Relaxed structures from a DFT study of interstitial Zr at the 30° Shockley partial in Si (Fd-3m)

They can include metastable forms and reference structures, such as a clean host or a free molecule. Learned potentials proposed many of the starting structures, and made any amorphous part.

The defect in the dipole's cell (Si576Zr, charge +1, net moment 1 μB), relaxed in r2SCAN:
577
Lattice="20.5541 -18.8822 0.9265 19.5229 18.8822 -0.7957 0 0 15.3992" pbc="T T T"
Si 11.99 6.624 -0.256
Si 12.006 8.994 -0.288
Si 27.564 9.827 -0.274
Si 16.498 5.888 -0.153
Si 25.377 6.674 -0.192
Si 25.359 9.023 -0.194
Si 14.241 9.789 -0.188
Si 14.279 12.153 -0.154
Si 21.012 2.742 -0.056
Si 16.546 3.532 -0.09
Si 23.219 3.533 -0.086
Si 23.168 5.885 -0.136
Si 18.722 6.667 -0.128
Si 18.707 9.023 -0.138
Si 20.929 9.807 -0.138
Si 20.941 12.163 -0.105
Si 16.516 12.944 -0.101
Si 23.158 12.952 -0.136
Si 23.196 15.307 -0.066
Si 16.606 15.301 -0.001
Si 18.833 16.107 0.001
Si 12.377 -0.411 0.136
Si 14.548 0.388 0.063
Si 25.751 -2.749 0.237
Si 12.418 -2.778 0.26
Si 28.087 -6.667 0.41
Si 10.286 -6.035 0.429
Si 10.281 -3.726 0.431
Si 8.046 -6.724 0.549
Si 30.324 -5.848 0.524
Si 30.329 -3.454 0.463
Si 5.879 -2.772 0.668
Si 5.955 -0.392 0.845
Si 32.598 -2.717 0.864
Si 3.792 0.411 0.937
Si 39.559 -0.405 1.066
Si 37.369 0.404 1.119
Si 4.066 2.765 1.159
Si 6.334 3.53 1.241
Si 32.822 -0.372 1.278
Si 6.376 5.894 1.318
Si 33.112 3.616 1.425
Si 33.133 5.954 1.469
Si 8.626 6.644 1.52
Si 30.905 2.873 1.625
Si 28.699 6.71 1.585
Si 28.688 9.051 1.616
Si 10.876 9.832 1.59
Si 9.185 -0.625 1.712
Si 10.949 2.691 1.68
Si 13.14 5.866 1.692
Si 26.502 5.897 1.716
Si 15.364 9.019 1.749
Si 24.249 9.806 1.738
Si 24.345 2.745 1.834
Si 13.174 3.506 1.766
Si 26.545 3.543 1.756
Si 19.839 5.882 1.805
Si 15.369 6.659 1.763
Si 22.055 6.667 1.79
Si 22.036 9.019 1.782
Si 17.594 9.803 1.789
Si 17.617 12.161 1.825
Si 24.253 12.153 1.769
Si 19.844 12.951 1.834
Si 28.826 -0.38 1.91
Si 24.465 0.391 1.921
Si 17.674 2.745 1.857
Si 19.89 3.528 1.858
Si 19.907 15.307 1.915
Si 22.126 16.108 1.889
Si 15.591 -0.401 2.036
Si 22.262 -0.4 1.965
Si 11.245 0.365 2.034
Si 17.795 0.392 1.995
Si 17.969 -16.11 2.091
Si 20.194 -15.315 2.074
Si 20.24 -12.959 2.145
Si 20.169 -3.535 2.103
Si 15.716 -2.754 2.121
Si 22.385 -2.752 2.104
Si 15.821 -12.153 2.197
Si 22.47 -12.176 2.164
Si 15.82 -9.805 2.223
Si 22.485 -9.817 2.193
Si 18.036 -9.024 2.187
Si 24.717 -9.04 2.242
Si 18.011 -6.672 2.174
Si 24.704 -6.678 2.219
Si 13.567 -5.905 2.236
Si 20.228 -5.889 2.164
Si 13.52 -3.552 2.186
Si 26.896 -3.527 2.206
Si 30.885 0.616 2.241
Si 11.384 -9.063 2.339
Si 26.935 -5.89 2.301
Si 9.168 -2.884 2.323
Si 29.121 -2.704 2.302
Si 29.2 -9.855 2.406
Si 11.372 -6.726 2.364
Si 31.45 -6.666 2.483
Si 6.941 -5.954 2.493
Si 6.96 -3.616 2.543
Si 33.7 -5.913 2.672
Si 7.258 0.366 2.694
Si 33.755 -3.548 2.758
Si 36.023 -2.773 2.831
Si 2.726 -0.405 2.855
Si 0.538 0.403 2.906
Si 36.297 -0.417 3.034
Si 34.133 0.39 3.114
Si 7.478 2.706 3.149
Si 34.202 2.771 3.296
Si 32.025 6.723 3.411
Si 9.748 3.431 3.536
Si 29.786 3.723 3.513
Si 9.752 5.823 3.479
Si 29.785 6.03 3.525
Si 11.991 9.029 3.545
Si 11.987 6.646 3.584
Si 25.384 6.688 3.644
Si 25.364 9.034 3.649
Si 27.58 9.811 3.569
Si 14.317 2.73 3.729
Si 27.645 2.779 3.684
Si 16.495 5.88 3.703
Si 23.177 5.887 3.709
Si 18.72 6.664 3.726
Si 18.709 9.021 3.715
Si 14.231 9.808 3.657
Si 20.932 9.807 3.714
Si 14.255 12.177 3.682
Si 20.949 12.164 3.746
Si 16.497 12.951 3.748
Si 23.17 12.952 3.714
Si 27.682 0.411 3.795
Si 21.019 2.745 3.788
Si 16.541 3.523 3.765
Si 23.226 3.533 3.755
Si 16.555 15.309 3.827
Si 23.222 15.309 3.784
Si 18.795 16.108 3.846
Si 18.947 -0.394 3.91
Si 25.513 -0.395 3.893
Si 14.436 0.382 3.946
Si 21.149 0.393 3.884
Si 21.281 -16.111 3.991
Si 16.886 -15.308 4.036
Si 23.522 -15.319 4.018
Si 16.838 -3.539 4.043
Si 19.042 -2.748 4.013
Si 12.223 -0.43 4.043
Si 16.918 -12.952 4.103
Si 23.576 -12.96 4.092
Si 19.138 -12.168 4.079
Si 19.143 -9.812 4.108
Si 21.367 -9.031 4.114
Si 14.69 -6.677 4.149
Si 21.345 -6.675 4.098
Si 16.899 -5.89 4.099
Si 23.57 -5.896 4.126
Si 23.51 -3.54 4.051
Si 12.412 -2.775 4.118
Si 25.728 -2.743 4.085
Si 25.818 -12.186 4.159
Si 12.507 -9.828 4.235
Si 25.841 -9.819 4.181
Si 14.711 -9.025 4.157
Si 28.082 -9.041 4.301
Si 28.086 -6.66 4.253
Si 10.243 -5.913 4.286
Si 10.223 -3.553 4.295
Si 30.329 -3.449 4.283
Si 8.045 -6.725 4.398
Si 30.323 -5.839 4.363
Si 5.923 -2.791 4.513
Si 6.135 -0.429 4.634
Si 32.613 -2.732 4.66
Si 3.929 0.394 4.742
Si 30.93 0.622 4.694
Si 39.511 -0.406 4.949
Si 32.978 -0.402 4.997
Si 37.324 0.402 5.004
Si 4.085 2.757 4.999
Si 6.348 3.52 5.074
Si 33.133 3.625 5.235
Si 6.385 5.889 5.158
Si 30.934 2.875 5.342
Si 33.14 5.961 5.311
Si 8.63 6.645 5.364
Si 10.87 9.843 5.442
Si 10.921 2.679 5.544
Si 13.127 5.864 5.536
Si 28.689 6.734 5.483
Si 28.686 9.068 5.492
Si 28.97 -0.334 5.646
Si 13.158 3.497 5.615
Si 26.518 3.585 5.589
Si 26.487 5.928 5.565
Si 15.36 6.659 5.61
Si 22.06 6.665 5.637
Si 15.356 9.023 5.591
Si 22.038 9.017 5.632
Si 17.59 9.804 5.636
Si 24.252 9.799 5.59
Si 24.251 12.147 5.626
Si 17.682 2.744 5.704
Si 24.332 2.755 5.689
Si 19.896 3.528 5.705
Si 19.844 5.882 5.653
Si 17.613 12.164 5.666
Si 19.842 12.952 5.678
Si 19.897 15.31 5.75
Si 22.125 16.11 5.725
Si 15.628 -0.402 5.842
Si 22.233 -0.396 5.839
Si 17.823 0.393 5.818
Si 24.428 0.402 5.809
Si 17.962 -16.111 5.944
Si 20.188 -15.313 5.93
Si 22.362 -2.749 5.945
Si 20.237 -12.956 5.998
Si 22.467 -12.171 6.016
Si 15.827 -12.148 6.04
Si 22.485 -9.812 6.043
Si 18.037 -9.022 6.038
Si 18.01 -6.671 6.027
Si 20.226 -5.889 6.016
Si 13.53 -3.555 6.036
Si 20.154 -3.536 5.95
Si 26.893 -3.508 6.044
Si 15.727 -2.755 5.964
Si 11.088 0.347 5.984
Si 15.822 -9.8 6.072
Si 24.718 -9.032 6.093
Si 24.708 -6.669 6.067
Si 13.574 -5.906 6.079
Si 26.941 -5.875 6.144
Si 29.119 -2.663 6.099
Si 11.387 -9.063 6.164
Si 11.378 -6.727 6.165
Si 29.198 -9.854 6.254
Si 31.43 -6.651 6.339
Si 6.937 -5.96 6.348
Si 9.144 -2.874 6.302
Si 6.946 -3.623 6.423
Si 33.683 -5.919 6.532
Si 33.749 -3.552 6.572
Si 7.092 0.395 6.648
Si 36.009 -2.764 6.69
Si 2.783 -0.404 6.654
Si 0.592 0.402 6.718
Si 36.195 -0.402 6.914
Si 9.141 -0.622 6.958
Si 34.004 0.434 6.961
Si 7.448 2.724 7.019
Si 34.17 2.798 7.142
Si 29.832 3.576 7.326
Si 9.745 5.828 7.331
Si 32.031 6.726 7.258
Si 9.732 3.44 7.391
Si 29.827 5.932 7.364
Si 11.985 6.643 7.43
Si 11.994 9.021 7.385
Si 27.565 9.826 7.425
Si 27.807 0.509 7.531
Si 27.63 2.832 7.502
Si 16.499 5.887 7.548
Si 25.376 6.678 7.508
Si 25.36 9.025 7.506
Si 14.231 9.808 7.504
Si 14.261 12.178 7.531
Si 14.33 2.734 7.572
Si 21.013 2.743 7.643
Si 16.548 3.531 7.61
Si 23.219 3.535 7.611
Si 23.168 5.887 7.564
Si 18.724 6.667 7.573
Si 18.708 9.024 7.562
Si 20.931 9.807 7.562
Si 20.941 12.163 7.595
Si 16.503 12.953 7.593
Si 23.16 12.95 7.565
Si 23.196 15.306 7.633
Si 25.619 -0.378 7.705
Si 21.111 0.39 7.749
Si 16.56 15.312 7.677
Si 18.805 16.109 7.691
Si 21.293 -16.112 7.834
Si 12.378 -0.411 7.836
Si 18.908 -0.397 7.774
Si 14.549 0.388 7.763
Si 16.872 -15.306 7.887
Si 23.532 -15.321 7.858
Si 23.581 -12.962 7.935
Si 19.135 -12.168 7.93
Si 21.35 -6.673 7.948
Si 16.835 -3.536 7.899
Si 23.487 -3.532 7.884
Si 19.041 -2.749 7.871
Si 25.697 -2.736 7.904
Si 16.912 -12.95 7.953
Si 25.823 -12.193 8.003
Si 19.144 -9.812 7.958
Si 25.841 -9.824 8.028
Si 14.707 -9.028 8.008
Si 21.368 -9.03 7.965
Si 14.681 -6.679 8.003
Si 16.891 -5.889 7.952
Si 23.576 -5.89 7.975
Si 12.421 -2.778 7.961
Si 12.494 -9.811 8.086
Si 28.077 -6.66 8.102
Si 10.287 -6.034 8.129
Si 10.284 -3.726 8.132
Si 30.262 -3.434 8.076
Si 28.08 -9.042 8.15
Si 8.048 -6.725 8.249
Si 30.304 -5.825 8.229
Si 5.879 -2.773 8.367
Si 32.633 -2.687 8.475
Si 5.953 -0.392 8.546
Si 3.79 0.411 8.638
Si 39.561 -0.405 8.764
Si 37.374 0.407 8.811
Si 32.907 -0.241 8.919
Si 4.065 2.765 8.859
Si 6.333 3.53 8.94
Si 6.376 5.894 9.017
Si 33.131 3.616 9.116
Si 33.136 5.957 9.165
Si 8.626 6.646 9.218
Si 30.894 2.968 9.312
Si 28.695 6.721 9.294
Si 28.686 9.059 9.322
Si 10.879 9.829 9.281
Si 9.185 -0.625 9.413
Si 10.949 2.693 9.378
Si 13.136 5.875 9.381
Si 26.497 5.908 9.422
Si 15.358 9.028 9.439
Si 24.252 9.802 9.442
Si 28.735 -0.302 9.515
Si 24.339 2.751 9.535
Si 13.173 3.513 9.459
Si 26.534 3.557 9.461
Si 19.84 5.882 9.506
Si 15.366 6.666 9.458
Si 22.056 6.666 9.492
Si 22.037 9.018 9.483
Si 17.59 9.808 9.484
Si 17.611 12.168 9.517
Si 24.254 12.15 9.471
Si 19.839 12.954 9.529
Si 24.467 0.399 9.62
Si 17.676 2.744 9.557
Si 19.893 3.528 9.559
Si 19.893 15.311 9.604
Si 22.117 16.109 9.582
Si 15.593 -0.4 9.736
Si 22.264 -0.397 9.664
Si 11.245 0.367 9.733
Si 17.797 0.392 9.697
Si 17.97 -16.107 9.785
Si 20.195 -15.315 9.772
Si 20.24 -12.958 9.845
Si 20.168 -3.534 9.805
Si 15.721 -2.754 9.822
Si 22.383 -2.749 9.806
Si 28.865 -2.626 9.803
Si 30.866 0.71 9.834
Si 15.826 -12.151 9.895
Si 22.47 -12.177 9.863
Si 15.821 -9.802 9.922
Si 22.482 -9.819 9.893
Si 18.038 -9.023 9.886
Si 24.715 -9.044 9.942
Si 18.013 -6.671 9.874
Si 24.699 -6.683 9.921
Si 13.569 -5.904 9.937
Si 20.23 -5.888 9.864
Si 13.524 -3.552 9.887
Si 26.754 -3.552 9.88
Si 11.386 -9.063 10.04
Si 26.936 -5.907 10.006
Si 9.169 -2.884 10.023
Si 29.2 -9.854 10.103
Si 11.374 -6.725 10.065
Si 31.447 -6.672 10.175
Si 6.942 -5.956 10.194
Si 6.961 -3.617 10.242
Si 33.689 -5.9 10.367
Si 7.257 0.365 10.394
Si 33.761 -3.529 10.481
Si 36.024 -2.75 10.538
Zr 31.186 -1.86 10.5
Si 2.72 -0.405 10.556
Si 0.53 0.403 10.61
Si 36.309 -0.4 10.735
Si 34.153 0.417 10.828
Si 7.477 2.706 10.848
Si 34.209 2.794 11.009
Si 32.026 6.717 11.112
Si 9.747 3.431 11.234
Si 29.77 3.725 11.23
Si 9.752 5.822 11.177
Si 29.784 6.034 11.233
Si 11.995 9.021 11.24
Si 11.989 6.642 11.279
Si 27.579 9.812 11.276
Si 14.316 2.734 11.425
Si 27.634 2.773 11.388
Si 16.493 5.883 11.398
Si 23.178 5.885 11.413
Si 18.719 6.665 11.423
Si 25.387 6.68 11.358
Si 18.706 9.022 11.41
Si 25.365 9.028 11.356
Si 14.23 9.812 11.351
Si 20.929 9.808 11.411
Si 14.258 12.185 11.379
Si 20.947 12.165 11.442
Si 16.5 12.954 11.445
Si 23.168 12.953 11.412
Si 27.687 0.407 11.499
Si 21.021 2.744 11.492
Si 16.541 3.525 11.462
Si 23.228 3.532 11.462
Si 16.56 15.312 11.533
Si 23.217 15.31 11.478
Si 18.798 16.109 11.544
Si 18.951 -0.395 11.612
Si 25.512 -0.39 11.593
Si 14.436 0.385 11.644
Si 21.154 0.391 11.588
Si 21.277 -16.112 11.691
Si 16.897 -15.304 11.737
Si 23.52 -15.321 11.717
Si 16.843 -3.539 11.747
Si 19.049 -2.748 11.72
Si 12.224 -0.429 11.742
Si 23.574 -12.962 11.792
Si 16.92 -12.949 11.803
Si 19.14 -12.167 11.779
Si 19.144 -9.811 11.809
Si 21.368 -9.031 11.814
Si 14.69 -6.678 11.85
Si 21.345 -6.675 11.799
Si 16.9 -5.891 11.8
Si 23.571 -5.896 11.83
Si 23.501 -3.539 11.762
Si 12.412 -2.775 11.818
Si 25.716 -2.738 11.812
Si 25.817 -12.191 11.859
Si 12.507 -9.832 11.935
Si 25.84 -9.825 11.882
Si 14.712 -9.027 11.857
Si 28.083 -9.053 12.004
Si 28.09 -6.676 11.969
Si 10.243 -5.914 11.986
Si 10.223 -3.554 11.995
Si 8.045 -6.724 12.101
Si 30.37 -5.984 12.131
Si 30.483 -3.664 12.213
Si 5.919 -2.791 12.209
Si 6.133 -0.429 12.332
Si 3.926 0.393 12.441
Si 30.926 0.541 12.38
Si 32.779 -2.814 12.537
Si 33.026 -0.418 12.728
Si 39.499 -0.405 12.656
Si 37.309 0.405 12.726
Si 4.084 2.756 12.698
Si 6.346 3.517 12.774
Si 33.133 3.613 12.949
Si 6.384 5.884 12.859
Si 30.94 2.834 13.022
Si 33.133 5.953 13.016
Si 8.63 6.637 13.066
Si 10.921 2.679 13.243
Si 13.127 5.864 13.236
Si 28.691 6.724 13.195
Si 28.685 9.061 13.196
Si 10.892 9.784 13.166
Si 28.969 -0.396 13.348
Si 13.157 3.498 13.314
Si 26.532 3.548 13.319
Si 26.495 5.901 13.279
Si 15.359 6.659 13.307
Si 22.058 6.666 13.337
Si 15.357 9.023 13.287
Si 22.035 9.018 13.331
Si 17.59 9.803 13.333
Si 24.25 9.8 13.291
Si 24.249 12.148 13.325
Si 17.68 2.745 13.403
Si 24.335 2.747 13.396
Si 19.895 3.528 13.406
Si 19.842 5.882 13.352
Si 17.615 12.162 13.364
Si 19.844 12.952 13.376
Si 19.902 15.309 13.448
Si 22.128 16.11 13.422
Si 15.628 -0.401 13.541
Si 22.239 -0.401 13.544
Si 17.823 0.393 13.517
Si 24.435 0.393 13.519
Si 20.187 -15.314 13.631
Si 17.96 -16.109 13.652
Si 20.236 -12.957 13.699
Si 15.824 -12.156 13.742
Si 22.466 -12.172 13.716
Si 22.484 -9.814 13.743
Si 18.035 -9.026 13.738
Si 18.009 -6.673 13.728
Si 20.225 -5.891 13.717
Si 13.529 -3.556 13.735
Si 20.162 -3.537 13.66
Si 15.725 -2.754 13.663
Si 22.374 -2.753 13.667
Si 11.088 0.348 13.682
Si 15.819 -9.806 13.773
Si 24.718 -9.036 13.794
Si 24.708 -6.674 13.769
Si 13.573 -5.908 13.779
Si 26.915 -3.525 13.753
Si 11.385 -9.067 13.865
Si 11.377 -6.73 13.865
Si 26.944 -5.889 13.855
Si 29.16 -2.721 13.858
Si 29.203 -9.865 13.959
Si 6.935 -5.958 14.048
Si 9.142 -2.873 14
Si 31.474 -6.736 14.086
Si 6.942 -3.622 14.121
Si 33.712 -5.941 14.249
Si 7.091 0.394 14.347
Si 33.845 -3.583 14.441
Si 36.066 -2.769 14.425
Si 2.782 -0.403 14.353
Si 0.591 0.402 14.42
Si 36.161 -0.397 14.636
Si 9.141 -0.621 14.656
Si 7.448 2.722 14.719
Si 33.955 0.437 14.754
Si 34.164 2.795 14.863
Si 29.852 3.518 15.042
Si 9.745 5.823 15.035
Si 32.025 6.717 14.962
Si 9.731 3.436 15.092
Si 29.833 5.889 15.061
Si 27.657 2.751 15.225
Si 27.835 0.401 15.297
Si 14.328 2.735 15.272
Si 25.622 -0.401 15.416
Si 21.111 0.388 15.449
Si 21.292 -16.113 15.535
Si 18.907 -0.397 15.473
Si 16.868 -15.31 15.594
Si 23.532 -15.322 15.558
Si 23.581 -12.963 15.635
Si 19.132 -12.17 15.631
Si 21.35 -6.675 15.647
Si 16.832 -3.538 15.598
Si 23.524 -3.537 15.602
Si 19.037 -2.75 15.572
Si 16.909 -12.954 15.657
Si 25.824 -12.194 15.703
Si 19.144 -9.814 15.659
Si 25.843 -9.826 15.729
Si 14.704 -9.033 15.708
Si 21.368 -9.031 15.665
Si 14.678 -6.683 15.702
Si 16.889 -5.891 15.651
Si 23.576 -5.894 15.676
Si 12.49 -9.818 15.786
Si 28.083 -9.047 15.851
